{"compound": "low-density a-InGaZnO4 (ρ = 5.53 g/cm³)", "system": "O atom (neighbours Ga at 1.76 Å (which has 4 O), Ga at 1.79 Å (4 O)), no defects, quench #5, broadening = 1 eV, energy calibrated to expt. ZnO peak", "method": "LAK with a full core hole on r2SCAN geometries", "remark": "such values missed their lab check; a learned potential made the glass", "onset energy of the oxygen K-edge NEXAFS spectrum at the 0.25 Mb level [eV]": 531.25, "O K-edge XAS intensity-weighted average energy (IWAE, 528–548 eV) [eV]": 538.26, "O K-edge XANES peak energy (peak 1 of 2) [eV]": 534.4, "O K-edge photoabsorption peak location (no. 2 of 2) [eV]": 543.8}